Computed values

compound & symmetry & case & functional & remark & a$_{iso}$(⁷³Ge) [MHz] & uniaxial part (A∥ − A$_{iso}$)/2 of the Ge-73 hyperfine tensor [MHz] \\
\hline
sapphire (Al$_{2}$O$_{3}$) & - & $\mathrm{Ge_{Al}}$–$\mathrm{Ca_{Al}}$ center, charge -1, spin 1/2, about C3 symmetry, nucleus: Ge with 6 O at 2.02 to 2.05 Å, part of the defect and with the most spin & DD-PBE0 on HSE06 geometries & this charge is never the stable one; the isotropic part lacks core polarization & -1643 & -2.31 \\
diamond (C) & - & $\mathrm{Ge_{C}}$–$\mathrm{B_{C}}$ center, charge 0, spin 1/2, about C3v symmetry, nucleus: Ge with 3 C at 1.78 Å and 1 B at 1.86 Å, part of the defect, 1.86 Å from the atom with the most spin & r2SCAN on HSE06 geometries & the isotropic part lacks core polarization & -45.7 & -21.9 \\
m-ZrO$_{2}$ & - & $\mathrm{Ge_{Zr}}$–$\mathrm{F_{O}}$ center, charge 0, spin 1/2, on the O site with 3 Zr at a mean 2.09 Å, about C1 symmetry, nucleus: Ge with 4 O at 1.83 to 2.23 Å, part of the defect and with the most spin & DD-PBE0 on HSE06 geometries & this charge is never the stable one; the isotropic part lacks core polarization & -1108 & -13.7 \\
quartz-type GeO$_{2}$ & - & point defect $\mathrm{Hf_{Ge}}$, charge +1, spin 1/2, about C1 symmetry, nucleus: Ge with 4 O at 1.71 to 1.85 Å, 1.85 Å from the atom with the most spin & PBEsol on HSE06 geometries & the isotropic part lacks core polarization & 8.60 & 0.24 \\
diamond-cubic Ge & Fd-3m & Hg on Ge's site, at the measured lattice, charge 0, spin 1, about C3v symmetry, nucleus: Ge with 4 Ge at 2.45 Å, 6.19 Å from the atom with the most spin, mean of 6 alike & hybrid DFT (HSE06) & the ground state is unsure; probably depends on the cell's size; sensitive to the k-mesh; the isotropic part lacks core polarization & -1.82 & -1.12 \\
zincblende Si$_{0.5}$Ge$_{0.5}$ & - & point defect $\mathrm{Zn_{Si}}$, an ordered alloy, charge -1, spin 1/2, about Cs symmetry, nucleus: Ge with 3 Si at 2.38 to 2.41 Å and 1 Zn at 2.39 Å, 3.93 Å from the atom with the most spin, mean of 2 alike & r2SCAN on HSE06 geometries & probably depends on the cell's size; the isotropic part lacks core polarization & -4.42 & -1.60 \\
wurtzite AlN & P63mc & Ge on Al's site next to Ti on Al's site, charge +1, spin 1/2, about Cs symmetry, nucleus: Ge with 4 N at 1.86 to 1.89 Å, part of the defect, 3.24 Å from the atom with the most spin & DD-PBE0 on HSE06 geometries & the isotropic part lacks core polarization & -19.4 & -0.79 \\